Cu₄Hg₂SiGeS₄Se₄ (space group P1, #1), -0.8% (010) biaxial strain; PET-MAD-S 1.6 (machine-learned potential); V/N: 21 Å³ per atom
Ca5In4Al (space group P4/mmm), on the lattice of Ca5Mg4Al; DFT-r2SCAN; B0: 27 GPa